Q: What does DFT-HSE06 give for Ba2TiO4 (Fddd, No. 70)?
A: The computed band gap is 5.16 eV.

Q: What does r2SCAN+U+rVV10 give for Fe2V3O8 (Cmc21)?
A: The maximum local moment m_max is 3.97 μ_B, the saturation magnetization is 0.00 T and the energy of the lowest non-ferromagnetic order relative to the ferromagnetic state is -42 meV per magnetic atom.

Q: What does DFT-HSE06 give for KFeS2 (C2/c)?
A: The computed minimum direct band gap is 2.63 eV.

Task: estimate the DFT-PBE result for Cr3AlSi5 (C2, No. 5).
Answer: formation enthalpy -0.33 eV/atom

Q: What does DFT-r2SCAN give for Zr2Al3C4 (P63/mmc, No. 194)?
A: The ρ_calc is 4.79 g/cm^3, the energy above the lowest-energy combination of other phases is -8 meV atom⁻¹, the cohesive energy per atom is 6.45 eV/atom and the D(E_F) is 0.10 per eV per atom.
In the lab, Zr2Al3C4 (P63mc) shows a density of 4.73 g/cm³ (ceramic).

Q: What does r2SCAN+U give for NiTiSiO5 (Cc)?
A: The ρ_calc is 3.98 g/cm^3.

Q: What does DFT-PBE give for SbBO3 (P213, No. 198)?
A: The magnetic moment is 0.00 μB per atom.

Q: What does DFT-r2SCAN give for Li3Ta2S4Cl (R-3m)?
A: The magnetic moment is 0.00 μB per atom.